First-principles data

LAK on r2SCAN geometries predicts that an O atom (bonded to 3 Ga at 1.83 to 2.08 Å) in amorphous InGaZnO4 (cooled at 270 K/ps) (defect-free, quenched sample 5) (remark: such values missed their lab check; a learned potential made the glass) has a quadrupole coupling C_Q of ¹⁷O of 3.76 MHz. harmonic transition-state theory on rev-vdW-DF2 predicts that loss of the CH3C(O)CHC(CH2)O ligand from Ru(CH3C(O)CHC(CH2)O)* to the Ru(10-11) surface, leaving Ru* (remark: this method missed its lab check on barriers) has a log10 of the forward rate constant in s⁻¹ (200 °C) of 5.7, a log10 of the forward rate constant in s⁻¹ (300 °C) of 7.0, a log10 of the forward rate constant in s⁻¹ (400 °C) of 7.9 and a log10 of the backward rate constant in s⁻¹ (300 °C, per site at unit coverages) of 4.8. harmonic transition-state theory on r2SCAN+rVV10//rev-vdW-DF2 gives N2H4* + Cl* -> NH2NH* + HCl* on Cu (111) (remark: the same calculation in rev-vdW-DF2 missed its lab check on barriers; a lower minimum than the products' lies just after the saddle) a log10 of the backward rate constant in s⁻¹ (300 °C, per site at unit coverages) of 12.0. transition-state theory on r2SCAN+rVV10 gives the reaction [C4H9O3P]H* + MoCl5 → [C4H9O3P]MoCl4* + HCl at a full inhibitor layer of butylphosphonic acid (bound by BuPO3H2 + OH* → PC4H10O3* + H2O; 3.4 per nm²) on amorphous SiO2 with 4.1 OH per 100 Å² of surface (1.45 nm² periodic slab, gas held at 10 Pa) (remark: not checked against measurements; a chelated product may be lower; one patch of a glass that a learned potential made; the slab has a lower form; with estimated vibrations) a Arrhenius activation energy of desorption of the gaseous product (400 °C) of 0.76 eV, a log10 of the prefactor of desorption of the gaseous product in s⁻¹ (400 °C) of 16.3 and a log10 of the rate constant of desorption of the gaseous product in s⁻¹ (400 °C) of 10.6. transition-state theory on optB88-vdW//r2SCAN+rVV10 predicts that the reaction O-[C5H13O2Si]* + HfCp(NMe2)3 → O-Hf(C5H5)(NMe2)2* + [C5H13O2Si]NMe2* (HfCp(NMe2)3 = (cyclopentadienyl)tris(dimethylamido)hafnium) at a full inhibitor layer of trimethoxy(propyl)silane (bound by Si(nPr)(OMe)3 + H* → SiC5H13O2* + CH4O; 2.5 per nm²), less one molecule per cell, on amorphous HfO2 with 6.7 OH per 100 Å² of surface (1.19 nm² periodic slab, gas held at 10 Pa) (remark: not checked against measurements; a higher saddle may lie on the way; an unconfirmed saddle; one patch of a glass that a learned potential made; with estimated vibrations) has a log10 of the rate constant of the reaction from the adsorbed state in s⁻¹ (250 °C) of -9.9. rev-vdW-DF2 predicts that the reaction MoCp(NO)* → Mo(NO)* + (Cp)* on Mo(110) (remark: this method puts whole depositions too far uphill; a ligand is bound by another atom than usual) has a reaction energy (each species adsorbed separately) of 0.12 eV.